Calculated properties

## m-ZrO2(-111) hydroxylated with 4.5 bridging OH nm⁻², reaction C6H11O* + H2 → C6H12O + H* at a full inhibitor layer of 3-hexyne (bound by hexyne + H* → C6H11*; 3.0 per nm²), 1.33 nm² of surface per supercell
r2SCAN+rVV10 results
remark: this method missed its lab check on layers' densities and losses
reaction energy (from the separated reactants to the adsorbed products): 1.16 eV
reaction energy (from the separated reactants to the separated products): 2.16 eV
desorption energy of the gaseous product: 1.00 eV

## process e⁻ + InF(NH2) → InF⁻ + NH2 (DEA, gas phase)
B2GP-PLYP-D3(BJ)//ωB97X-D3(BJ) results
remark: not checked against measurements
thermochemical threshold energy at 0 K: 0.58 eV

## CdTe [F-43m], in shear on (111) along [11-2], other stresses relaxed
RPBE results
true shear stress (at 59.5% shear strain): 2.25 GPa

## H-passivated AlN(0001) (2×2) surface with N adatoms, reaction Ga(CH3)3(g) + H* → Ga(CH3)2* + CH4(g) (exchange with a surface group; the molecule's C atom bonds to the surface group's H atom, and the rest of the molecule stays on the surface) at a surface N adatom, slab model with a 1.00 nm² lateral cell
transition-state theory on rev-vdW-DF2//r2SCAN+rVV10 results
remark: not checked against measurements; a higher saddle may lie on the way
log10 of the rate of crossing the barrier in s⁻¹ (from the gas at 1 Torr, per free site, 1100 °C): -1.6
log10 of the rate of crossing the barrier in s⁻¹ (from the gas at 1 Torr, per free site, 1350 °C): -1.1
log10 of the rate of crossing the barrier in s⁻¹ (from the gas at 1 Torr, per free site, 1600 °C): -0.8
log10 of the rate constant of crossing the barrier in s⁻¹ (from the adsorbed state, 1100 °C): 7.5
log10 of the rate constant of crossing the barrier in s⁻¹ (from the adsorbed state, 1350 °C): 8.3
log10 of the rate constant of crossing the barrier in s⁻¹ (from the adsorbed state, 1600 °C): 8.9

## SiH2(NHtBu)2 adsorbed on bare C54-TiSi2(001), molecularly adsorbed at 0.64 per nm²
r2SCAN+rVV10 results
remark: the thin slab distorts; the surface is metastable, as it has a lower form; at best metastable, as a reacted form is lower in r2SCAN+rVV10
deformation energy of the surface: 0.52 eV
deformation energy of the adsorbate: 2.49 eV
interaction energy of the deformed adsorbate and surface: -4.60 eV
nonlocal dispersion term of the adsorption energy: -0.83 eV

## HZO [Pc], nitrogen dopant on an oxygen site, ferroelectric orthorhombic phase with alternating (001) planes of Hf and Zr, q = +1, at the O site neighboring 2 Hf at 2.04–2.13 Å and 1 Zr at 2.17 Å
r²SCAN results
remark: such values missed their lab check, which had only other elements
initial-state Zr 3d binding-energy shift from the perfect crystal (one atom 2.3 Å from the defect's centre): 0.12 eV
initial-state Zr 3d binding-energy shift from the perfect crystal (one atom 2.9 Å from the defect's centre): 0.03 eV

## antipolar orthorhombic (Pbca) HfO2 with Gd on 3.12% of the cation sites, Sc on 3.12% of the cation sites and compensating vacancies on 1.56% of the O sites, stress-free, one quasi-random Hf30GdScO63 cell
r²SCAN results
remark: not checked against measurements
energy relative to the polar Pca21 phase: -14.1 meV per formula unit

## Pd(acac)2 adsorbate on a clean Cu(111) slab, molecularly adsorbed at 0.67 per nm²
r2SCAN+rVV10 results
deformation energy of the surface: 0.03 eV
deformation energy of the adsorbate: 0.14 eV
interaction energy of the deformed adsorbate and surface: -2.14 eV
nonlocal dispersion term of the adsorption energy: -1.13 eV